Calculated properties

| compound | method | remark | excess energy over wurtzite bulk (P63mc) [meV per cation] |
|---|---|---|---|
| bulk zinc blende (F-43m) ZnO | PBEsol on r²SCAN+rVV10 geometries | not checked against measurements | 13.9 |